## TiRh2Si [I4/mmm], (100) surface plane, 3.9-Å-thick slab
DFT-PBEsol results
surface energy per unit area: 2.30 J/m^2

## In4GaAs3Sb2 [Cm], (010) surface plane, 4.4-Å-thick slab
DFT-PBEsol results
EA: 3.72 eV

## TaPt2SSe5 [Cm]
r2SCAN+D3(BJ) results
average spacing between neighboring layers: 5.947 Å

## Hf3Co2Au3 [P-62m], point defect Pt_Au, site fraction 1/9
hybrid DFT (HSE06) results
D(E) averaged from about 0.4 eV below to about 0.4 eV above EF: 0.391 states/eV per atom

## La3Pt9ZnB2 [P-3m1], point defect C_B, site fraction 1/4
OFR2 results
D(E) averaged from about 0.4 eV below to about 0.4 eV above EF: 0.260 states/eV per atom

## fluorite CaF2, (311) surface plane, 6.5-Å-thick slab
DFT-PBEsol results
surface energy per unit area: 0.89 J/m^2
measured: CaF2 (Fm-3m): surface energy = 0.45 J/m² (298 K)

## InGa5AlSb7 [Cm], point defect v_Sb^{×} (site 4 of 7), 28-atom supercell
hybrid DFT (HSE06) results
calculated E_LUMO − E_HOMO: 0.000 eV

## UPt [R-3m], (11-20) surface plane, 5.7-Å-thick slab
DFT-PBEsol results
magnetization M: 0.77 Bohr magnetons per atom

## K2ZnBr4 [P21/m], point defect v_K^{×} (site 2 of 2), 28-atom simulation cell, with respect to the elemental phases
DFT-PBEsol results
formation energy E_f: 4.53 eV

## ordered Rb0.4Na0.6Br [C2/m], (010) surface plane, 6.7-Å-thick slab
hybrid DFT (HSE06) results
average nearest-neighbor distance: 2.919 Å
z_max − z_min of the slab's atomic positions: 4.855 Å
minimum interatomic distance: 2.707 Å

## LaCrP2O8 [P-3]
DFT (r2SCAN) results
maximum site-projected spin moment: 2.555 μB

## TaNb2N3 [Imm2], point defect v_Ta^{×}, 24-atom supercell
TPSS results
D(E) averaged from about 0.4 eV below to about 0.4 eV above EF: 0.287 states/eV per atom

## Ta2V2Si4AsP3 [I4mm]
SevenNet-0 (machine-learned potential) results
E_f: -0.52 eV atom⁻¹

## Sn6AsTe3S2 [C2/m], (010) surface plane, 12.7-Å-thick slab
DFT-PBEsol results
D(E) averaged from about 0.2 eV below to about 0.2 eV above EF: 0.308 states/eV per atom

## Sc5GeTe4 [I4/m], (100) surface plane, 9.1-Å-thick slab
HSE03 results
E_vac − EF: 3.20 eV

## Rb3TeF [Pm-3m], point defect Sb_Te, site fraction 1/7
DFT (r2SCAN) results
remark: doubtful
maximum site-projected spin moment: 0.697 μB